Na2CuTaS4 (I-42m)
functional: HSE06 hybrid DFT
calculated smallest valence-to-conduction band separation at the same k-point: 2.82 eV

SbSBr (Pnma, no. 62)
functional: derived from a calculation of effective masses (r²SCAN on HSE06+D3's structure, without spin-orbit coupling)
limited conduction-band density-of-states mass m$_d$ from r²SCAN: 1.46 m_e

monoclinic AlNbO$_4$ (C2/m, no. 12)
functional: r²SCAN, fully quasi-harmonic
orientationally averaged coefficient of linear thermal expansion α$_L$ at 300 K from fully quasiharmonic r²SCAN calculations: 3.6 10⁻⁶/K

BaPbHf2S6 (Pmn21)
functional: r²SCAN+rVV10
static dielectric constant ε$_0$: 60

HfSeS$_2$ (P2$_1$/m, no. 11)
functional: r²SCAN+D4, averaged at 300 K
mean hole effective mass m$_h$*: 0.64 m_e

C$_2$H$_2$I$_2$ (P2$_1$/c, no. 14)
functional: r²SCAN+rVV10
calculated smallest valence-to-conduction band separation at the same k-point: 3.55 eV

defect chalcopyrite CdIn2Te4 (I-4)
functional: r²SCAN+rVV10
highest hole effective mass in any crystal direction: 0.60 m_e
energy separation between the highest and second-highest valence bands at the VBM k-point: 0.00 eV
minimum CB to CB+1 separation ΔE$_{min}$ around the CBM: 0.56 eV
minimum splitting between the top two valence bands near the VBM: 0.00 eV
abs(E$_c$↑ − E$_c$↓): 0.00 eV
absolute VBM offset between spin channels: 0.00 eV

Ti$_2$CuSb$_3$ (P-4m2, no. 115)
functional: r2SCAN meta-GGA
remark: the magnetic order is undecided
largest atomic magnetic moment: 0.18 μB
magnetic polarization J: 0.05 T
unsigned degree of spin polarisation at E$_F$: 14 %

La3Al (Pm-3m)
functional: DFT (PBEsol)
enthalpy of formation: -0.2 eV per atom

LiV2Os (Fm-3m)
functional: r2SCAN meta-GGA
magnetization M: 0.0 μB per atom

Zn$_2$NBr (I-42d, no. 122)
functional: r2SCAN meta-GGA
ρ: 5.28 g/cm^3
decomposition energy ΔE$_d$ (compound minus competing phases): 18 meV atom⁻¹
atomization energy per atom: 2.76 eV per atom

Sb2I3Cl3 (R3)
functional: r²SCAN+rVV10
enthalpy of formation: -0.7 eV per atom

BaOs2Sb2 (I4/mmm)
functional: r²SCAN+rVV10
cell volume per atom: 24 Å3/atom

Na$_3$LiTi$_2$O$_6$ (C2/m, no. 12)
functional: r2SCAN meta-GGA
magnetization M: 0.0 μB per atom

Ba$_2$HgWO$_6$ (R-3, no. 148)
functional: r²SCAN, averaged at 300 K
mean hole effective mass m$_h$*: 0.82 m_e

Cs2As2N (Fmmm)
functional: DFT (PBE)
cell volume per atom: 36 Å3/atom

Re$_2$Al$_3$ (P-3m1, no. 164), NM calculation
functional: r2SCAN meta-GGA
ρ: 9.02 g/cm^3
electronic density of states at the Fermi level N(E$_F$): 0.677 per eV per atom

spinel MgAl$_2$Se$_4$
functional: HSE06 hybrid DFT
magnetization M: 0.0 μB per atom

Ba2IrH5 (I4mm)
functional: HSE06 with spin-orbit coupling
HSE06 spin splitting at the conduction band minimum: 0.000 meV
energy gap E$_g$ from the HSE06 hybrid functional with spin–orbit interaction: 0.79 eV
VBM spin splitting (HSE06): 54 meV
difference between the minimum direct gap and the fundamental gap (HSE06+SOC): 0.00 eV
valley splitting at the valence band maximum (HSE06): 54 meV

ThTcBN (P4/nmm, no. 129)
functional: r2SCAN meta-GGA
remark: the magnetic order is undecided
magnetization M: 0.1 μB per atom

Li$_9$Y (P4/mmm, no. 123)
functional: r2SCAN meta-GGA
enthalpy of formation: 0.0 eV per atom

Tc$_2$BeB$_2$ (P4/mbm, no. 127)
functional: r2SCAN meta-GGA
ρ: 8.01 g/cm^3
atomization energy per atom: 6.28 eV per atom
electronic density of states at the Fermi level N(E$_F$): 0.124 per eV per atom

Pb$_2$SiSe$_4$ (P2/c, no. 13)
functional: r²SCAN, averaged at 300 K
mean hole effective mass m$_h$*: 0.24 m_e

Cs$_2$Tc$_3$Ge$_3$ (P-6m2, no. 187)
functional: the learned potential PET-MAD, at its own relaxed structure and not DFT's
MLIP-relaxed volume: 27.71 Å3/atom
formation energy ΔE$_f$ with structures relaxed and evaluated by a machine-learned interatomic potential: -0.169 eV per atom
MLIP energy above competing phases (MLIP-relaxed structures): 46 meV atom⁻¹